Task: estimate the r2SCAN+rVV10//rev-vdW-DF2 result for the dissociation of adsorbed CNH2 into adsorbed CNH and H on Ru(10-11) (remark: not checked against measurements).
Answer: reaction energy (each species adsorbed separately) -0.29 eV

Q: What does RPBE//rev-vdW-DF2 give for the reaction cyclo[CCH2CH2CHCHCH2CH2CH]* → cyclo[CCH2CH2CHCCH2CH2CH]* + H* on Ir(111) (remark: not checked against measurements)?
A: The reaction energy (each species adsorbed separately) is -0.28 eV.

Task: estimate the ωB97M-V//r2SCAN+rVV10 result for the etch step (*CH2)(*O)2SiF + CH3F(g) → (*O)2SiF2 + *CH2(CH3) (CH3F breaking the Si-C back bond; CH2 in place of one of the site's O neighbours) on hydroxylated α-cristobalite SiO2(101) surface with a single-silanol density of 4.9 OH/nm² (1.63 nm^2 surface supercell) (remark: not checked against measurements; the product probably lies well above its usual form).
Answer: reaction energy (from the separated reactants to the product) -1.02 eV

Q: What does rev-vdW-DF2 give for the reaction SiCl3* → SiCl2* + Cl* on Si-terminated tetragonal WSi2(112) (remark: not checked against measurements)?
A: The reaction energy (each species adsorbed separately) is -0.40 eV.

Task: estimate the rev-vdW-DF2 result for the elementary step CH3CH(CH2)NCHCNC(CH2)CH3* → CH3C(CH2)NCCHN* + CH3CHCH2* on Ni-terminated δ-phase Ni2Si(100) (b < a < c setting) (remark: not checked against measurements).
Answer: reaction energy (each species adsorbed separately) -0.38 eV

Q: What does r2SCAN+rVV10//rev-vdW-DF2 give for the elementary step cyclo[C(CH2CH3)CHCH(O)CHCHCH]* + O* -> cyclo[C(CHCH3)CHCH(O)CHCHCH]* + OH* on the Mo(111) surface (remark: not checked against measurements)?
A: The reaction energy (each species adsorbed separately) is 0.18 eV.

Task: estimate the optB88-vdW//r2SCAN+rVV10 result for the reaction [C6H13S]* + MoCl5 → Cl* + [C6H13S]MoCl4 at a full inhibitor layer of hexanethiol (bound by HexSH → C6H13S* + ½ H2; 5.6 per nm²), less one molecule per cell, on clean TiN(100) (simulation cell cross-section 1.78 nm²) (remark: not checked against measurements).
Answer: reaction energy (from the separated reactants to the separated products) 0.00 eV

Q: What does rev-vdW-DF2//r2SCAN+rVV10 give for the reaction Mo(PhEt)2 → C16H19Mo* + H* (by C-H scission; Mo(PhEt)2 = bis(ethylbenzene)molybdenum) on bare W(110) slab (simulation cell cross-section 1.13 nm²) (remark: not checked against measurements; a structure isn't fully relaxed)?
A: The reaction energy (from the separated reactants to the adsorbed products) is -4.14 eV.

Task: estimate the ωB97M-V//r2SCAN+rVV10 result for the reaction O-[C4H12NSi]* + HfCpCl3 → O-Hf(C5H5)Cl2* + [C4H12NSi]Cl (HfCpCl3 = trichloro(cyclopentadienyl)hafnium) at a full inhibitor layer of bis(dimethylamino)dimethylsilane (bound by SiMe2(NMe2)2 + H* → SiC4H12N* + C2H7N; 1.7 per nm²) on amorphous HfO2 with 6.7 OH per nm² (1.19 nm² cell) (remark: not checked against measurements; one patch of a glass that a learned potential made).
Answer: reaction energy (from the separated reactants to the adsorbed products) 0.15 eV and reaction energy (from the separated reactants to the separated products) 0.27 eV

Task: estimate the optB88-vdW//rev-vdW-DF2 result for the reaction NH3* → NH2* + H* on Hf/N-terminated HfN(100) (remark: not checked against measurements; the program warned about an electronic state).
Answer: reaction energy (each species adsorbed separately) -0.59 eV

Q: What does r2SCAN+rVV10//rev-vdW-DF2 give for CHCCHCC* dissociation to CCCHCC* + H* on the NiAl(110) surface exposing both Al and Ni (remark: not checked against measurements)?
A: The reaction energy (each species adsorbed separately) is 0.07 eV.

Q: What does r2SCAN+rVV10//rev-vdW-DF2 give for the dissociation of adsorbed CH2CHC into adsorbed CHCHC and H on Co(0001) (remark: not checked against measurements)?
A: The reaction energy (each species adsorbed separately) is 0.10 eV.

Task: estimate the rev-vdW-DF2 result for the reaction MoF5* → MoF4* + F* on Si-terminated hexagonal MoSi2(10-11) (remark: this method puts whole depositions too far uphill; the surface itself rearranges).
Answer: reaction energy (each species adsorbed separately) -0.59 eV

Task: estimate the rev-vdW-DF2 result for the reaction SiIN(C(CH3)(NCH(CH3)2))(CH(CH3)2)* → SiN(C(CH3)(NCH(CH3)2))(CH(CH3)2)* + I* on Si-terminated CoSi2(111) (remark: not checked against measurements).
Answer: reaction energy (each species adsorbed separately) -0.59 eV

Q: What does rev-vdW-DF2//r2SCAN+rVV10 give for the etch step *NbOCl + *Cl → NbOCl2(g) (the Nb is an adatom, and takes Cl from the terrace) on Nb(110) with a terrace Cl density of 4.9 per nm² (1.23 nm^2 surface supercell) (remark: not checked against measurements; the open-shell product is less sure)?
A: The reaction energy (to the separated products) is 4.88 eV, the desorption energy of the gaseous product is 4.45 eV and the desorption energy of the gaseous product (from its lowest adsorbed form found) is 4.64 eV.

Task: estimate the HSE06-D3(BJ)//r2SCAN+rVV10 result for the reaction [C4H9O3P]H* + HfCl4 → [C4H9O3P]HfCl3* + HCl at a full inhibitor layer of butylphosphonic acid (bound by BuPO3H2 + H* → PC4H10O3* + H2; 5.1 per nm²), less one molecule per cell, on Si(100) (2×1) reconstructed surface with every dimer atom capped by one H (simulation cell cross-section 1.18 nm²) (remark: not checked against measurements).
Answer: reaction energy (from the separated reactants to the separated products) 0.34 eV